delafossite TaAgN₂; mBJ; CBM effective mass 0.46 m0
Al3Ga3N4As2 (Amm2); DFT-PBE; volume per atom 15 Å³/atom
Zr₃SrBa₂O₉ (P4/mmm, tetragonal); rigid-ion Morse (force field) (remark: without LO-TO splitting); highest optical phonon frequency at Γ 880 cm^-1
Ge₂Y₂Te₅ (P-3m1, trigonal), -0.75% biaxial strain in the (0001) plane; HSE06@PBE; calculated energy band gap 1.4 eV
ZnCuMg (Imma, orthorhombic), +2% uniaxial strain along [100]; DFT-PBEsol; longest Mg bond length in the first coordination shell 3.099 angstrom; average lateral strain -0.391 %
TiS2, sheet; PET-MAD-S 1.6 (machine-learned potential); lowest optical phonon frequency at Γ (imaginary shown as negative) 128.9 cm^-1
CuNb (Pm-3m, cubic); PET-OMAD-S (machine-learned potential); enthalpy of formation 0.2 eV/atom
KLaSn2O6 (I-42m), -2.25% biaxial strain in the (001) plane; PBEsol+D3; volume per atom 13 Å³/atom
Ni (Fm-3m), spins alternating (111) planes; optB88-vdW (remark: doubtful); DOS within ~0.4 eV of EF 2.096 states/eV per atom
InNa₅Se₂S₂ (P2₁, monoclinic), +1% uniaxial strain along [001]; DFT (LDA); calculated minimum vertical band gap 1.500 eV
MoNb₃S₇Se (P3m1, trigonal), +0.5% biaxial strain in the (0001) plane; GFN1-xTB (tight binding); volume per atom 17 Å³/atom
SnPb₂SSe₂ (Immm, orthorhombic); MACE-MPA-0 (machine-learned potential); enthalpy of formation -0.5 eV/atom